Computed values

NdSmO2(O2) (#8) was studied in DFT (r2SCAN), where its smallest oxygen–oxygen separation d_min equals 1.49 Å, its shortest Sm–O distance equals 2.32 Å and its shortest Nd–O distance equals 2.34 Å.

Co(VO)2(PO4)2·4H2O (#2) was studied in r2SCAN+U, where its shortest H–O distance equals 0.98 Å, its shortest P–O distance equals 1.54 Å, its shortest V–O distance equals 1.60 Å and its shortest Co–O distance equals 2.06 Å.

Within DFT (r2SCAN), Zr6MnSe2 (#189) is found to have a shortest Zr–Mn distance of 2.60 Å and a shortest Zr–Se distance of 2.87 Å.

Within r2SCAN+rVV10, CO2 (carbon dioxide) (#167) is found to have a shortest C–O distance of 1.16 Å.

Within DFT (r2SCAN), FeNiGa (#156) is found to have a shortest Fe–Ga distance of 2.45 Å, a shortest Ni–Ga distance of 2.45 Å and a smallest iron–iron separation d_min of 2.48 Å.

Within r2SCAN+U, CsRbNpCl6 (P-31c) is found to have a shortest Np–Cl distance of 2.62 Å, a shortest Rb–Cl distance of 3.34 Å and a shortest Cs–Cl distance of 3.51 Å.

Within DFT (r2SCAN), CaSc2S3 (P-3m1) is found to have a shortest Sc–S distance of 2.58 Å and a shortest Ca–S distance of 2.78 Å.

Hf4AuC2Sb (#187) was studied in DFT (r2SCAN), where its shortest Hf–C distance equals 2.28 Å, its shortest Hf–Au distance equals 2.93 Å and its shortest Hf–Sb distance equals 2.99 Å.

Within DFT (r2SCAN), Rb3La2NdO6 (#12) is found to have a shortest Nd–O distance of 2.43 Å, a shortest La–O distance of 2.46 Å and a shortest Rb–O distance of 2.97 Å.

Within DFT (r2SCAN), Ti4SiC2S (#187) is found to have a shortest Ti–C distance of 2.14 Å, a shortest Ti–S distance of 2.48 Å and a shortest Ti–Si distance of 2.69 Å.

Within r2SCAN+rVV10, KBa4As3O (#140) is found to have a smallest arsenic–arsenic separation d_min of 2.52 Å, a shortest Ba–O distance of 2.52 Å, a shortest Ba–As distance of 3.35 Å and a shortest K–As distance of 3.41 Å.

TlTmSnBr6 (#149) was studied in r2SCAN+rVV10, where its shortest Tm–Br distance equals 2.76 Å, its shortest Sn–Br distance equals 2.96 Å and its shortest Tl–Br distance equals 3.27 Å.

CsAcO2 (#166) was studied in DFT (r2SCAN), where its shortest Ac–O distance equals 2.56 Å and its shortest Cs–O distance equals 3.19 Å.

clinoferrosilite (ferrous metasilicate) was studied in r2SCAN+U, where its shortest Si–O distance equals 1.60 Å and its shortest Fe–O distance equals 1.99 Å.

Within DFT (r2SCAN), HfZr5Pd6 (#12) is found to have a shortest Hf–Pd distance of 2.69 Å, a shortest Zr–Pd distance of 2.79 Å and a smallest zirconium–zirconium separation d_min of 2.95 Å.

Within DFT (r2SCAN), Bi2ScO4I (#123) is found to have a shortest Bi–O distance of 2.22 Å, a shortest Sc–O distance of 2.29 Å and a shortest Bi–I distance of 3.62 Å.

Within DFT (r2SCAN), K2Pu3O8(SeO3)2 (#2) is found to have a shortest Se–O distance of 1.70 Å, a shortest Pu–O distance of 1.77 Å and a shortest K–O distance of 2.76 Å.

Within DFT (r2SCAN), CuAuGa2Se4 (#121) is found to have a shortest Cu–Se distance of 2.40 Å, a shortest Ga–Se distance of 2.45 Å and a shortest Au–Se distance of 2.58 Å.

Within r2SCAN+rVV10, Rb6HBr3Cl2 (#12) is found to have a shortest Rb–H distance of 3.15 Å, a shortest Rb–Cl distance of 3.27 Å and a shortest Rb–Br distance of 3.36 Å.

Pd13Al2 (#2) was studied in DFT (r2SCAN), where its shortest Pd–Al distance equals 2.64 Å and its smallest palladium–palladium separation d_min equals 2.67 Å.

Within r2SCAN+rVV10, Ge3Se2I2 (#12) is found to have a shortest Ge–Se distance of 2.55 Å and a shortest Ge–I distance of 2.95 Å.

Within DFT (r2SCAN), Ca3Mg2Pd3 (#193) is found to have a shortest Ca–Pd distance of 2.77 Å and a smallest magnesium–magnesium separation d_min of 2.92 Å.

La6As3Se2S (#12) was studied in r2SCAN+rVV10, where its shortest La–As distance equals 3.01 Å, its shortest La–S distance equals 3.03 Å and its shortest La–Se distance equals 3.08 Å.

YIrAl (Pbcm) was studied in DFT (r2SCAN), where its shortest Ir–Al distance equals 2.53 Å and its shortest Y–Ir distance equals 2.87 Å.

La2Cu3In (#69) was studied in DFT (r2SCAN), where its smallest copper–copper separation d_min equals 2.48 Å, its shortest Cu–In distance equals 2.63 Å, its shortest La–Cu distance equals 3.12 Å and its shortest La–In distance equals 3.30 Å.

C8H12Ag2N4O6S (C2/c) was studied in r2SCAN+rVV10, where its shortest O–H distance equals 0.98 Å, its shortest C–H distance equals 1.08 Å, its shortest C–N distance equals 1.34 Å, its shortest O–S distance equals 1.49 Å and its shortest Ag–N distance equals 2.16 Å.

Within DFT (r2SCAN), Ca2MgPd2 (#71) is found to have a shortest Mg–Pd distance of 2.66 Å and a shortest Ca–Pd distance of 3.10 Å.

MnNi6Rh (#123) was studied in DFT (r2SCAN), where its shortest Mn–Ni distance equals 2.52 Å, its smallest nickel–nickel separation d_min equals 2.52 Å and its shortest Ni–Rh distance equals 2.52 Å.

Within r2SCAN+rVV10, C4H4F3LiO6S (#14) is found to have a shortest H–C distance of 1.09 Å, a shortest C–O distance of 1.22 Å, a shortest C–F distance of 1.33 Å, a shortest O–S distance of 1.45 Å and a shortest Li–O distance of 1.92 Å.

Within r2SCAN+U, Ni3OF5 (#10) is found to have a shortest Ni–O distance of 1.90 Å and a shortest Ni–F distance of 1.99 Å.

Within r2SCAN+rVV10, RbHgPuSe3 (#63) is found to have a shortest Hg–Se distance of 2.60 Å, a shortest Pu–Se distance of 2.95 Å and a shortest Rb–Se distance of 3.43 Å.

Ge(BF4)2 (C2) was studied in r2SCAN+rVV10, where its shortest B–F distance equals 1.36 Å and its shortest Ge–F distance equals 2.01 Å.